Simulation summary

ωB97M-V/SMD//B3LYP-D4 gives Ga-O cleavage by H3PO4(aq) in a model of Ga silicate (cluster: [Ga(OH)3-OSi(OH)3]⁻) (1 M etchant, 3 more waters treated explicitly, bond from the metal to the incoming group forms first) (remark: this method missed its lab check; includes the metal's uptake of water; the metal may hold too few waters; forms with a further bridge, which can be much lower, were left out) a Gibbs free energy of association of the separated reactants into the reactant complex at 25 °C of -20.8 kJ mol⁻¹, a Gibbs free energy change at 25 °C from the separated reactants to transition state 1 (Ga-O bond-forming step) of 2.6 kJ mol⁻¹, a ΔG of the first intermediate (bond unbroken, new non-aqua ligand on the metal) vs. separated reactants at 25 °C of -39.1 kJ mol⁻¹, a relative free energy of the second transition structure (H transfer) at 25 °C, with the sum of the isolated reactants set to zero of -8.0 kJ mol⁻¹, a relative free energy of the bond-intact second intermediate bearing a new non-aqua ligand on the metal (25 °C, sum of isolated reactants set to zero) of -13.1 kJ mol⁻¹ and a Gibbs free energy change from the separated reactants to the product complex at 25 °C of -24.1 kJ mol⁻¹.
r²SCAN+rVV10 gives a surface Si atom (bonded to 3 O, and to C of the adsorbate; 1.9 Å below the adsorbate-free surface's top heavy atom) beside reacted C2H4 (turned into C3H7 (with CH3 from the slab, on Si)) on a-SiO2 (4.1 Si-CH3/nm²) (coverage = 0.69/nm2) (remark: one small patch, and a learned potential made the glass; other products may be lower) a shortest Si-O bond distance of 1.62 Å, a d_max(Si–O) of 1.66 Å and an interatomic distance of the Si-C bond (substrate to adsorbate) of 1.85 Å.
rev-vdW-DF2//r²SCAN+rVV10 gives the etch step (*Ge)2(*GeCl)SiCl + HCl(g) → (*Ge)2SiCl2 + *GeHCl (HCl breaking the Si-Ge dimer bond) on chlorine-passivated Si0.5Ge0.5(100)-2×1 surface with a single Cl bonded to every dimer atom (at the Si atom initially bonded to one Cl (2.04 Å) and three Ge (2.38, 2.39, 2.46 Å), 2.46 Å bond cleaved, 1.22 nm² surface cell) (remark: not checked against measurements; one random arrangement of the alloy) a pre-reaction adsorption energy (negative = favorable) of -0.16 eV and a ΔE_rxn from isolated reactants to product of -0.08 eV.
transition-state theory on HSE06-D3(BJ)//r²SCAN+rVV10 predicts that tetrakis(dimethylamido)hafnium adsorbed on a full inhibitor layer of pivalic acid (bound by tBuCOOH + NH2* → C5H9O2* + NH3; 3.4 per nm²), less one molecule per cell, on a-Si3N4 surface bearing 4.3 NH2 groups and 4.3 NH groups per nm² (1.16 nm² supercell, gas pressure 10 Pa) (remark: not checked against measurements; one patch of a glass that a learned potential made; the slab has a lower form; with estimated vibrations) has a log10 of the equilibrium fractional coverage of the molecular (non-dissociated) precursor state at 250 °C, ignoring its reactions of -8.1.
r²SCAN with semicore states gives a Zn atom (bonded to 4 O at 1.91 to 2.03 Å) in amorphous 2:1:1 indium-gallium-zinc oxide (defect-free, melt-quenched sample 2) (remark: such values missed their lab check; a learned potential made the glass) a ⁶⁷Zn C_Q of 25.1 MHz.
B3LYP-D4/C-PCM predicts that Ge-H hydrolysis of Ge(GeH3)2(OH)-H by H2O (Ge cluster model, aqueous) (adduct-free direct route in pure H₂O, 3 explicit waters in addition to the reactants) (remark: this method missed its lab check; ωB97M-V's barriers for Ge and SiGe are far above those from measured etch rates) has a Gibbs free energy increase at 25 °C between the two points that define the ωB97M-V barrier of 161.6 kJ mol⁻¹.
ωB97M-V//ωB97X-D3(BJ) predicts that the gas-phase dissociation CoMe(CO)⁻ → Co(CO)⁻ + CH3 (remark: not checked against measurements; the double hybrid and the other functionals disagree; spin-contaminated) has a ΔE of dissociation at 0 K of 3.23 eV.
HSE06-D3(BJ)//r²SCAN+rVV10 predicts that the reaction H(g) + H* → H2(g) (abstraction by a radical) at a surface C atom on H-covered diamond(111) (A = 0.88 nm² per surface cell) (remark: not checked against measurements) has an adsorption energy prior to reaction, negative for binding of 0.01 eV, a reaction energy from separated reactants to separated products of -0.07 eV, an E(adsorbed products) − E(separated reactants), before desorption of -0.15 eV and a desorption energy of the gas-phase product of 0.08 eV.
B2GP-PLYP-D3(BJ)//ωB97X-D3(BJ) gives gaseous HfI(NMe2) (name: (dimethylamido)iodohafnium) (remark: not checked against measurements; probably a little low, as the bonds to iodine come out too short) a vertical EA of 0.54 eV.
RPBE on r²SCAN+rVV10 geometries predicts that a shorted capacitor of polar (Pca21) Hf0.5Zr0.5O2 (001) between W(110) electrodes (8 cation planes thick, ordered alloy, bcc W strained to fit the film, abrupt single-domain model, polarization counted from cubic fluorite, with Y in place of all the outermost cations and 1/2 O removed for each outermost cation at its top interface, polarized toward the top interface) (remark: not checked against measurements) has an out-of-plane electric field in the film (negative when opposite to the polarization) of -1.9 MV/cm.
rev-vdW-DF2//r²SCAN+rVV10 gives the reaction Zn* + CF3COOH(g) → Zn(CF3COO)* + H* (on O) at a top Zn atom (originally bonded to 3 O) on bare (10-10) face of hexagonal wurtzite ZnO (surface area of 1.34 nm² per cell) (remark: not checked against measurements) a ΔE of ligand uptake of -2.20 eV.
r²SCAN gives an O vacancy holding one H in amorphous InGaZnO4 of low density (5.53 g/cm³) (remark: a learned potential made the glass; not checked against measurements) a std. dev. of the lowest single-hop energy barrier over sites, H migration among metal sites, charge state +1 of 0.79 eV and a site-to-site standard deviation of the minimum single-hop barrier from metal-bound H to a hydroxyl, q = +1 of 0.21 eV.